First-principles data

SrHfZn2 [P4/mmm] (-2% [001] uniaxial strain) was studied in GGA-PBE, where its mean transverse strain equals 0.767 %.
Y3Sc4InN8 [Pm] was studied in MACE-MPA-0 (machine-learned potential), where its volume equals 13 Å³ per atom.
Within GGA-PBE, C54-TiSi2 (+2% [001] uniaxial strain) is found to have a longest distance from Si to its first shell of neighbours of 2.796 Å and a mean transverse strain of -0.277 %.
Within SCAN, MoMnP2 [P-3m1] (remark: doubtful: it includes the strain energy of another functional's geometry) is found to have an energy of formation of -0.6 eV per atom.
Nb4AlC3 [P63/mmc] was studied in GGA-PBEsol, where its energy of formation equals -0.7 eV per atom.
Within GGA-PBE, CaCo2CO [Fmmm] is found to have a density of 4.275 g/cm³, a mean distance to the nearest neighbour of 1.997 Å, a lattice constant a of 7.682 Å, a lattice constant b of 8.616 Å, a lattice constant c of 8.729 Å and a mean distance from the Ca site to its 16 nearest neighbours of 3.028 Å.
KLaTi2O6 [P4/mmm] (+3% equibiaxial strain in (100)) was studied in GGA-PBE (remark: doubtful), where its hole mass (harmonic mean over directions) equals 1.139 m_e.
PbGe [P-3m1] was studied in GGA-PBE, where its lowest optical phonon at the zone centre (negative if imaginary) equals 14.06 cm⁻¹.